Simulation summary

B2GP-PLYP-D3(BJ)//ωB97X-D3(BJ) run on the gas-phase dissociative electron attachment e⁻ + GeCl3 → GeCl2⁻ + Cl (remark: not checked against measurements) finished: thermodynamic threshold (T = 0 K) = 0.49 eV
ωB97M-V//ωB97X-D3(BJ) run on gas-phase dissociative electron attachment e⁻ + VCp → V + Cp⁻ (remark: not checked against measurements; a ground state's spin is unsure) finished: thermodynamic threshold (T = 0 K) = 1.62 eV
r2SCAN-D4//ωB97X-D3(BJ) run on the gas-phase ion-pair formation e⁻ + AlH(NH3) → AlH⁻ + NH3⁺ + e⁻ (remark: not checked against measurements) finished: thermodynamic threshold (T = 0 K) = 10.11 eV
B2GP-PLYP-D3(BJ)//ωB97X-D3(BJ) run on dissociative attachment (e + SrH → Sr + H⁻, gas phase) (remark: not checked against measurements) finished: thermodynamic threshold (T = 0 K) = 1.08 eV
r2SCAN-D4//ωB97X-D3(BJ) run on dissociative (e,2e) reaction of gas-phase BCl2Br leading to neutral BCl2 and the Br⁺ ion (remark: not checked against measurements) finished: thermodynamic threshold (T = 0 K) = 15.98 eV
PBE0-D3(BJ)//ωB97X-D3(BJ) run on gas-phase dissociative ionization e⁻ + WCl5(NHMe2) → WCl5⁺ + HNMe2 + 2 e⁻ (remark: not checked against measurements) finished: thermodynamic threshold (T = 0 K) = 9.87 eV
B2GP-PLYP-D3(BJ)//ωB97X-D3(BJ) run on gas-phase dissociative electron attachment e⁻ + AsCl2(OEt) → AsCl2 + OEt⁻ (remark: not checked against measurements) finished: thermodynamic threshold (T = 0 K) = 1.62 eV
B2GP-PLYP-D3(BJ)//ωB97X-D3(BJ) run on dissociative (e,2e) reaction of gas-phase GaH3(AsH3) leading to neutral GaH2(AsH3) and the H⁺ ion (remark: not checked against measurements) finished: thermodynamic threshold (T = 0 K) = 16.96 eV
CCSD(T)//ωB97X-D3(BJ) run on dissociative electron capture by gaseous HfCl2Br to give HfClBr + Cl⁻ (remark: not checked against measurements) finished: thermodynamic threshold (T = 0 K) = 1.58 eV
B2GP-PLYP-D3(BJ)//ωB97X-D3(BJ) run on the gas-phase dissociative ionization e⁻ + InHF2 → InF2 + H⁺ + 2 e⁻ (remark: not checked against measurements) finished: thermodynamic threshold (T = 0 K) = 16.40 eV
r2SCAN-D4//ωB97X-D3(BJ) run on dissociative electron ionisation of an isolated MoHCl2 molecule into MoCl2⁺, atomic hydrogen and 2 outgoing electrons (remark: not checked against measurements) finished: thermodynamic threshold (T = 0 K) = 11.01 eV
B2GP-PLYP-D3(BJ)//ωB97X-D3(BJ) run on the gas-phase dissociative electron attachment e⁻ + HfCp(OMe)2 → Hf(OMe)2 + Cp⁻ (remark: not checked against measurements) finished: thermodynamic threshold (T = 0 K) = 2.39 eV
PBE0-D3(BJ)//ωB97X-D3(BJ) run on gas-phase dissociative ionization e⁻ + SbHMe → SbMe⁺ + H + 2 e⁻ (remark: not checked against measurements) finished: thermodynamic threshold (T = 0 K) = 10.53 eV
CCSD(T)//ωB97X-D3(BJ) run on gas-phase dissociative electron attachment e⁻ + AlMe2(NMe2) → AlMe(NMe2) + CH3⁻ (remark: not checked against measurements) finished: thermodynamic threshold (T = 0 K) = 3.51 eV
PBE0-D3(BJ)//ωB97X-D3(BJ) run on dissociative electron capture by gaseous GeH3(CF3) to give GeH2(CF3) + H⁻ (remark: not checked against measurements) finished: thermodynamic threshold (T = 0 K) = 2.91 eV
ωB97M-V//ωB97X-D3(BJ) run on the gas-phase dissociative ionization e⁻ + CHF2Cl → CHF2 + Cl⁺ + 2 e⁻ finished: thermodynamic threshold (T = 0 K) = 16.70 eV
ωB97M-V//ωB97X-D3(BJ) run on gas-phase dissociative ionization e⁻ + Ti(OMe)4(OH2) → Ti(OMe)3(OH2)⁺ + OCH3 + 2 e⁻ (remark: not checked against measurements) finished: thermodynamic threshold (T = 0 K) = 9.18 eV
CCSD(T)//ωB97X-D3(BJ) run on gas-phase NH2⁺ formation via e⁻ + InCl2(NH2) → InCl2 + NH2⁺ + 2e⁻ (remark: not checked against measurements) finished: thermodynamic threshold (T = 0 K) = 14.10 eV
CCSD(T)//ωB97X-D3(BJ) run on the gas-phase dissociative electron attachment e⁻ + RuO2Br2 → RuO2Br + Br⁻ (remark: not checked against measurements; some of this molecule's thresholds have a large triples correction) finished: thermodynamic threshold (T = 0 K) = -1.35 eV
ωB97M-V//ωB97X-D3(BJ) run on fragmentation of an isolated RuF2(CO)2 molecule into RuF2(CO)⁻ and CO upon electron attachment (remark: not checked against measurements; a ground state's spin is unsure) finished: thermodynamic threshold (T = 0 K) = -1.60 eV
B2GP-PLYP-D3(BJ)//ωB97X-D3(BJ) run on gas-phase dissociative electron attachment e⁻ + Mo(iPrCp)2H → Mo(iPrCp)H⁻ + iPrCp (remark: not checked against measurements; a ground state's spin is unsure) finished: thermodynamic threshold (T = 0 K) = 4.61 eV
r2SCAN-D4//ωB97X-D3(BJ) run on dissociative (e,2e) reaction of gas-phase BBr leading to Br⁺ and atomic B (remark: not checked against measurements) finished: thermodynamic threshold (T = 0 K) = 16.26 eV
ωB97M-V//ωB97X-D3(BJ) run on gas-phase dissociative ionization e⁻ + i-C4H10 → tBu + H⁺ + 2 e⁻, parent molecule: isobutane finished: thermodynamic threshold (T = 0 K) = 17.50 eV
CCSD(T)//ωB97X-D3(BJ) run on electron-impact ion-pair formation from gas-phase IrO3 giving IrO2⁺ and O⁻ (remark: not checked against measurements; spin-contaminated) finished: thermodynamic threshold (T = 0 K) = 13.11 eV